{"compound": "clean Mo(110)", "system": "Cl atom (in Cl3OW; bonded to W) of reacted WOCl4 (split into Cl3OW (on Mo) and Cl (on Mo)), coverage 0.89 per nm²", "method": "RPBE ΔSCF on r²SCAN+rVV10 geometries", "remark": "its lab check passed, but had no case like this; other products may be lower", "binding energy of the Cl 2p3/2 photoemission line (zero at the Fermi level, calibrated using one measured line) [eV]": 198.60}
{"compound": "fluorinated hexagonal (wurtzite) ZnO(10-10) with a surface F density of 11.9 nm⁻²", "system": "Cl atom (in Cl3Ti; bonded to Ti, and to 2 Zn of the surface) of reacted TiCl4 (split into Cl3Ti (on F, O and Zn) and Cl (on Zn)), coverage 0.75 per nm²", "method": "PBEsol ΔSCF on r²SCAN+rVV10 geometries", "remark": "its lab check passed, but had no case like this; the surface is metastable, as it has a lower form; other products may be lower", "Cl 2p3/2 core ionization energy (relative to the vacuum level of the surface with no adsorbate, calibrated using one experimental peak) [eV]": 205.88}
{"compound": "hydroxylated (001) face of monoclinic-phase HfO2 bearing 7.6 bridging OH groups per square nanometer", "system": "Cl atom (in Cl2Hf; bonded to Hf, and to Hf of the surface; accepting an H bond from O) of the adsorbed product of the step O-H* + O-HfCl3* → (O)2HfCl2* + HCl (earlier: HfCl4 binds at O-H and loses Cl as HCl), coverage 0.95 per nm²", "method": "r²SCAN ΔSCF on r²SCAN+rVV10 geometries", "remark": "its lab check passed, but had no case like this; the product may have lower forms", "Cl 2p3/2 core ionization energy (relative to the vacuum level of the surface with no adsorbate, calibrated using one experimental peak) [eV]": 204.08}
{"compound": "clean Ta(110)", "system": "Cl atom (bonded to 3 Ta of the surface; one of 2 alike) of reacted BCl3 (split into BCl (on Ta) and 2 × Cl (on Ta)), coverage 0.81 per nm²", "method": "r²SCAN ΔSCF on r²SCAN+rVV10 geometries", "remark": "its lab check passed, but had no case like this; other products may be lower", "binding energy of the Cl 2p3/2 photoemission line (zero at the Fermi level, calibrated using one measured line) [eV]": 199.62}
{"compound": "clean 4H-SiC(11-20) surface", "system": "Cl atom (in ClH2Si; bonded to Si, and to Si of the surface) of reacted SiH2Cl2 (split into ClH2Si (on C and Si) and Cl (on Si)), coverage 0.93 per nm²", "method": "PBEsol ΔSCF on r²SCAN+rVV10 geometries", "remark": "its lab check passed, but had no case like this; other products may be lower", "Cl 2p3/2 core ionization energy (relative to the vacuum level of the surface with no adsorbate, calibrated using one experimental peak) [eV]": 205.98}
{"compound": "bare (10-10)-oriented β-Si3N4 surface", "system": "Cl atom (in BCl2; bonded to B; one of 2 alike) of reacted BCl3 (split into BCl2 (on N) and Cl (on Si)), coverage 0.76 per nm²", "method": "HSE06 ΔSCF on r²SCAN+rVV10 geometries", "remark": "its lab check passed, but had no case like this; other products may be lower", "Cl 2p3/2 core ionization energy (relative to the vacuum level of the surface with no adsorbate, calibrated using one experimental peak) [eV]": 205.39}
{"compound": "GaN(10-10), with one NH2 on each top Ga and one H on each top N", "system": "Cl atom (bonded to Mo; Cl-Mo 2.32 Å) of intact adsorbed MoO2Cl2, coverage 1.01 per nm²", "method": "HSE06 ΔSCF on r²SCAN+rVV10 geometries", "remark": "its lab check passed, but had no case like this", "Cl 2p3/2 core ionization energy (relative to the vacuum level of the surface with no adsorbate, calibrated using one experimental peak) [eV]": 202.66}
{"compound": "bare C54-phase TiSi2(001)", "system": "Cl atom (bonded to Ti of the surface; one of 3 alike) of reacted PCl3 (split into P (on Si and Ti) and 3 × Cl (on Ti)), coverage 0.64 per nm²", "method": "RPBE ΔSCF on r²SCAN+rVV10 geometries", "remark": "its lab check passed, but had no case like this; the thin slab distorts; the surface is metastable, as it has a lower form; other products may be lower", "binding energy of the Cl 2p3/2 photoemission line (zero at the Fermi level, calibrated using one measured line) [eV]": 197.87}
{"compound": "clean Cu(100)", "system": "Cl atom (bonded to Zr, and to Cu of the surface; one of 4 alike) of intact adsorbed ZrCl4, coverage 0.99 per nm²", "method": "PBEsol ΔSCF on r²SCAN+rVV10 geometries", "remark": "its lab check passed, but had no case like this", "binding energy of the Cl 2p3/2 photoemission line (zero at the Fermi level, calibrated using one measured line) [eV]": 198.64}
{"compound": "bare GaAs(110)", "system": "Cl atom (bonded to Cl) of intact adsorbed Cl2, coverage 0.74 per nm²", "method": "PBEsol ΔSCF on r²SCAN+rVV10 geometries", "remark": "its lab check passed, but had no case like this; at best metastable, as a reacted form is lower; less sure, as electrons probably drifted into a level that the hole pulls down", "Cl 2p3/2 core ionization energy (relative to the vacuum level of the surface with no adsorbate, calibrated using one experimental peak) [eV]": 201.62}
{"compound": "amorphous Si2N2O surface bearing 1.7 NH2, 3.4 OH and 3.4 NH nm⁻²", "system": "Cl atom (bonded to B; one of 3 alike) of intact adsorbed BCl3, coverage 0.85 per nm²", "method": "PBEsol ΔSCF on r²SCAN+rVV10 geometries", "remark": "its lab check passed, but had no case like this; one small patch, and a learned potential made the glass; the surface is metastable, as it has a lower form; a bond of the surface opens", "Cl 2p3/2 core ionization energy (relative to the vacuum level of the surface with no adsorbate, calibrated using one experimental peak) [eV]": 203.31}
{"compound": "amorphous HfO2 on monolayer WSe2", "system": "added Cl atom (bonded to 2 Hf at 2.47 to 2.64 Å with an angle of 92°; 0.9 Å into the amorphous HfO2 from the interface) at an O dangling bond (backed by two Hf) with Cl in place of the O (charge 0; 0.9 Å into the amorphous HfO2 from the interface) in a stack", "method": "PBEsol ΔSCF on HSE06+D3(BJ) geometries", "remark": "atoms' shifts narrowly missed their lab check; one small model of the interface", "Cl 2p3/2 binding energy referenced to the valence band maximum of monolayer WSe2, single-line calibrated [eV]": 198.40}
{"compound": "clean Ir(111)", "system": "Cl atom (in a molecule with no bond to the surface; bonded to Si; one of 6 alike) of intact adsorbed Si2Cl6, coverage 0.98 per nm²", "method": "PBEsol ΔSCF on r²SCAN+rVV10 geometries", "remark": "its lab check passed, but had no case like this; at best metastable, as a reacted form is lower", "binding energy of the Cl 2p3/2 photoemission line (zero at the Fermi level, calibrated using one measured line) [eV]": 199.68}
{"compound": "bare cubic TaN(100), distorted", "system": "Cl atom (bonded to Mo, and to Ta of the surface; Cl-Mo 2.44 Å, Cl-surface Ta 2.41 Å; one of 2 alike) of intact adsorbed MoCl5, coverage 0.65 per nm²", "method": "RPBE ΔSCF on r²SCAN+rVV10 geometries", "remark": "its lab check passed, but had no case like this; the thin slab distorts; the surface is metastable, as it has a lower form; may be in another magnetic state; the slab is probably too thin, so it may be 0.4 eV off", "binding energy of the Cl 2p3/2 photoemission line (zero at the Fermi level, calibrated using one measured line) [eV]": 199.26}
{"compound": "clean Pt(111)", "system": "Cl atom (bonded to 3 Pt of the surface) of reacted HCl (split into Cl (on Pt) and H (on Pt)), coverage 0.94 per nm²", "method": "r²SCAN ΔSCF on r²SCAN+rVV10 geometries", "remark": "other products may be lower", "binding energy of the Cl 2p3/2 photoemission line (zero at the Fermi level, calibrated using one measured line) [eV]": 198.45}
{"compound": "Si(100)-(2×1) with the dangling bond of every dimer atom saturated by one Br", "system": "Cl atom (in CH3AlCl; bonded to Al) of reacted AlMe2Cl (split into CH3AlBrCl (with Br from the slab, with no bond to the surface) and CH3 (on Si)), coverage 0.85 per nm²", "method": "PBEsol ΔSCF on r²SCAN+rVV10 geometries", "remark": "its lab check passed, but had no case like this; other products may be lower", "Cl 2p3/2 core ionization energy (relative to the vacuum level of the surface with no adsorbate, calibrated using one experimental peak) [eV]": 203.99}
{"compound": "hydroxylated (-111) face of monoclinic-phase ZrO2 bearing 4.5 bridging OH groups per square nanometer", "system": "Cl atom (bonded to Al, and to Zr of the surface; accepting an H bond from O) of intact adsorbed AlMe2Cl, coverage 0.75 per nm²", "method": "PBEsol ΔSCF on r²SCAN+rVV10 geometries", "remark": "its lab check passed, but had no case like this; partly dissociated, with a bond stretched by over 18%; a bond of the surface opens", "Cl 2p3/2 core ionization energy (relative to the vacuum level of the surface with no adsorbate, calibrated using one experimental peak) [eV]": 202.78}
{"compound": "bare diamond(100), with symmetric dimers (2×1)", "system": "Cl atom (bonded to Hf; Cl-Hf 2.31 Å; one of 2 alike) of intact adsorbed HfCl4, coverage 0.99 per nm²", "method": "HSE06 ΔSCF on r²SCAN+rVV10 geometries", "remark": "its lab check passed, but had no case like this; a lower magnetic state wasn't used", "Cl 2p3/2 core ionization energy (relative to the vacuum level of the surface with no adsorbate, calibrated using one experimental peak) [eV]": 204.69}
{"compound": "Si(001)–Si4O5N2 interface", "system": "added Cl atom (bonded to 1 Si at 2.04 Å; 2.9 Å into the amorphous Si4O5N2 from the interface) at a Si dangling bond (backed by two N and one O) with added Cl (charge 0; 2.3 Å into the amorphous Si4O5N2 from the interface) in a stack", "method": "HSE06 ΔSCF", "remark": "atoms' shifts narrowly missed their lab check; one small model of the interface", "Si-VBM-referenced Cl 2p3/2 binding energy Eb with single-line calibration to experiment [eV]": 199.06}
{"compound": "bare (100)-oriented germanium surface with asymmetric dimers in a primitive (2×2) pattern", "system": "Cl atom (bonded to Ge of the surface) of the adsorbed product of the step AlCl3 → AlCl2* + Cl*, coverage 0.78 per nm²", "method": "PBEsol ΔSCF on r²SCAN+rVV10 geometries", "remark": "its lab check passed, but had no case like this; the product may have lower forms", "Cl 2p3/2 core ionization energy (relative to the vacuum level of the surface with no adsorbate, calibrated using one experimental peak) [eV]": 203.01}
{"compound": "bare InAs(110)", "system": "Cl atom (bonded to In of the surface) of the adsorbed product of the step TiCl4 → TiCl3* + Cl*, coverage 0.64 per nm²", "method": "PBEsol ΔSCF on r²SCAN+rVV10 geometries", "remark": "its lab check passed, but had no case like this; the product may have lower forms", "Cl 2p3/2 core ionization energy (relative to the vacuum level of the surface with no adsorbate, calibrated using one experimental peak) [eV]": 202.40}